DFT results

With PBEsol at r2SCAN's lattice, we obtain for B in an interstitial position (B_i) in alpha-quartz silicon(IV) oxide (charge +1, C1 symmetry, local vibrational mode: the highest of 3) (remark: its lab check passed, but had no case like this; the structure may be metastable in r2SCAN) a harmonic wavenumber of 1571 cm-1.
Calculations on the band of the Mo-F stretch of F bonded to Mo (mixed with the bend of OH bonded to two Al; the lower in wavenumber of 2 such; one mode per cell) at the reacting site after the step O-H* + MoF6 → O-MoF5* + HF on hydroxyl-covered (0001) face of alpha-Al2O3 with 15.3 bridged OH groups/nm² (slab model with a cell area of 1.4 nm²) with PBEsol (remark: such values missed their lab check in r2SCAN+rVV10; the product may have lower forms; less sure, as it couples to atoms that were held) yield a harmonic wavenumber of 560 cm-1.
Calculations on the band of the Si-H stretch of SiH bonded to three Si (one mode per cell) at the reacting site after the step SiH3* → SiH* + H2(g) (at two bonded surface atoms (Ge-SiH3 and Ge-H)) on H-terminated Si(110) (apart from the reaction site) (slab model with a cell area of 1.3 nm²) with r2SCAN+rVV10 (remark: the product may have lower forms) yield a harmonic wavenumber of 2161 cm-1, an anharmonic wavenumber (Morse estimate) of 2082 cm-1 and a harmonic wavenumber with D in place of H of 1554 cm-1.
With rev-vdW-DF2, we obtain for the band of the antisymmetric C-H stretch of CH3 bonded to Si (6 modes per cell) at the reacting site after the step N-H* + SiMe3Cl → N-SiMe3* + HCl on β-phase Si3N4 (0001) surface with areal densities of 6.0 NH2/nm² and 6.0 NH/nm² (slab model with a cell area of 1.5 nm²) (remark: such values missed their lab check in r2SCAN+rVV10; the product may have lower forms) a harmonic wavenumber (intensity-weighted mean) of 3003 cm-1.
With r2SCAN+rVV10, we obtain for the band of the bend of OH bonded to two Hf (the 2nd highest in wavenumber of 4 such; one mode per cell) at the reacting site before the step (O)2HfCl2* + H2O → (O)2HfCl(OH)* + HCl (earlier: HfCl4 binds at O-H and loses Cl as HCl, then the grafted group loses Cl as HCl to another O-H) on hydroxylated (-111) surface of monoclinic HfO2 with 2.3 terminal OH/nm² and 2.3 bridging OH/nm² (slab model with a cell area of 1.3 nm²) (remark: such values missed their lab check in r2SCAN+rVV10) a harmonic wavenumber of 977 cm-1 and a harmonic wavenumber with D in place of H of 711 cm-1.
Calculations on interstitial C neighboring a B substitutional on Si (C_i–B_Si) in 4H-carborundum (4H polytype, charge +1, Cs symmetry, local vibrational mode: the 3rd highest of 5) with HSE06 at r2SCAN's lattice yield a harmonic wavenumber of 1088 cm-1.
Calculations on the band of the scissor of NH2 bonded to Al (2 modes per cell) at the reacting site after the step N-H* + Hf(NMe2)4 → N-Hf(NMe2)3* + HNMe2 on AlN(10-10), with one NH2 on each top Al and one H on each top N (0.9 nm² cell) with PBEsol (remark: the product may have lower forms) yield a harmonic wavenumber (intensity-weighted mean) of 1500 cm-1.
Calculations on the band of the umbrella of CH3 bonded to Si (one mode per cell) at the reacting site before the step Cl* + SiMe3* → SiMe3Cl (earlier: SiMe3Cl dissociates at its bond to Cl) on Ru(0001) with no preadsorbed species (slab model with a cell area of 1.0 nm²) with rev-vdW-DF2 (remark: such values missed their lab check in r2SCAN+rVV10) yield a harmonic wavenumber of 1208 cm-1.
Calculations on B on Ga's site next to Zn on Ga's site in wurtzite GaN (P63mc) (charge -1, C1 symmetry, local vibrational mode: the 2nd highest of 8) with HSE06 at r2SCAN's lattice (remark: may lie within the host's longitudinal optical band) yield a harmonic wavenumber of 774 cm-1.
Calculations on gaseous PO2⁺ (singlet, cation of: phosphorus dioxide) with ωB97X-D3(BJ) yield a harmonic wavenumber (mode 1 of 4 in ascending order) of 307 cm-1, a harmonic wavenumber (mode 2 of 4 in ascending order) of 308 cm-1, a harmonic wavenumber (mode 3 of 4 in ascending order) of 1156 cm-1 and a harmonic wavenumber (mode 4 of 4 in ascending order) of 1634 cm-1.